LAK on r²SCAN geometries run on a-InGaZnO4 (cooling rate 270 K/ps), Zn atom (bonded to 4 O; 3.82 Å from the defect) at an O vacancy holding one H (charge -1; as H on metal; the missing O was bonded to 2 In and 1 Ga; nearest metals Ga at 1.6 Å, In at 2.1 Å, In at 2.7 Å, Ga at 3.5 Å and Ga at 3.6 Å) (remark: such values missed their lab check; a learned potential made the glass; it may ionize in a larger cell; metals trap two of the electrons, and in HSE06 such forms are almost never as stable as charge +1) finished: ⁶⁷Zn quadrupole coupling constant (C_Q) = 13.3 MHz
LAK on r²SCAN geometries run on amorphous oxide with a metal composition of In:Ga:Zn = 2:1:2, Zn atom (bonded to 4 O; 3.63 Å from the defect) at an O vacancy (charge +2; the missing O was bonded to 2 In and 1 Zn; nearest metals In at 2.3 Å, In at 2.4 Å, Zn at 2.8 Å, In at 2.8 Å and In at 3.1 Å) (remark: such values missed their lab check; a learned potential made the glass; the sign means little, as η is near 1) finished: ⁶⁷Zn quadrupole coupling constant (C_Q) = 25.8 MHz
LAK on r²SCAN geometries run on amorphous oxide with a metal composition of In:Ga:Zn = 5:1:6, Zn atom (bonded to 5 O; to 4 O without the defect; 3.27 Å from the defect) at interstitial H (charge -1; as a hydroxyl; nearest metals Zn at 2.4 Å, Zn at 2.5 Å, In at 2.5 Å, Zn at 2.5 Å and In at 2.9 Å) (remark: such values missed their lab check; a learned potential made the glass; metals trap two of the electrons, and in HSE06 such forms are almost never as stable as charge +1; includes a lasting rearrangement of the glass) finished: ⁶⁷Zn quadrupole coupling constant (C_Q) = -18.6 MHz
HSE06 on r²SCAN geometries run on amorphous In-Ga-Zn oxide (In:Ga:Zn = 1:1:2), Zn atom (bonded to 5 O; 2.76 Å from the defect) at interstitial H (charge -1; as a hydroxyl; nearest metals In at 2.5 Å, In at 2.6 Å, Zn at 2.6 Å, Zn at 2.8 Å and In at 2.9 Å) (remark: such values missed their lab check; a learned potential made the glass; metals trap two of the electrons, and in HSE06 such forms are almost never as stable as charge +1) finished: ⁶⁷Zn quadrupole coupling constant (C_Q) = 20.6 MHz
HSE06 on r²SCAN geometries run on amorphous In-Ga-Zn oxide (In:Ga:Zn = 1:1:4), Zn atom (bonded to 4 O; 3.23 Å from the defect) at an O vacancy (charge +2; the missing O was bonded to 1 In, 1 Ga and 2 Zn; nearest metals Ga at 2.0 Å, Zn at 2.1 Å, Zn at 2.6 Å, In at 2.7 Å and Zn at 3.2 Å) (remark: such values missed their lab check; a learned potential made the glass; includes a lasting rearrangement of the glass) finished: ⁶⁷Zn quadrupole coupling constant (C_Q) = -18.2 MHz
r2SCAN run on amorphous In-Zn-O with In:Zn = 1:1, Zn atom (bonded to 4 O at 1.94 to 2.05 Å), undefected host, quenched structure no. 2 (remark: such values missed their lab check; a learned potential made the glass; the sign means little, as η is near 1) finished: ⁶⁷Zn quadrupole coupling constant (C_Q) = -15.9 MHz, quadrupolar asymmetry parameter ηQ = 0.93
r2SCAN run on amorphous In-Zn-O with In:Zn = 1:2, Zn atom (with a share of the trapped electrons; neighbours O at 1.95, 1.96 and 2.07 Å; nearest metal In at 2.58 Å; 3.04 Å from the defect) at interstitial H (charge -1; as a hydroxyl; nearest metals Zn at 2.3 Å, Zn at 2.4 Å, Zn at 2.5 Å, In at 2.8 Å and Zn at 3.0 Å) (remark: such values missed their lab check; a learned potential made the glass; metals trap two of the electrons, and in HSE06 such forms are almost never as stable as charge +1) finished: ⁶⁷Zn quadrupole coupling constant (C_Q) = 14.8 MHz, quadrupolar asymmetry parameter ηQ = 0.49
r2SCAN run on amorphous oxide with a metal composition of In:Ga:Zn = 4:2:3, Zn atom (bonded to 5 O; 3.73 Å from the defect) at an O vacancy holding one H (charge +1; as H on metal; the missing O was bonded to 2 In and 1 Zn; nearest metals In at 2.0 Å, Zn at 2.1 Å, In at 2.1 Å, Ga at 3.5 Å and In at 3.5 Å) (remark: such values missed their lab check; a learned potential made the glass) finished: ⁶⁷Zn quadrupole coupling constant (C_Q) = 20.9 MHz, quadrupolar asymmetry parameter ηQ = 0.14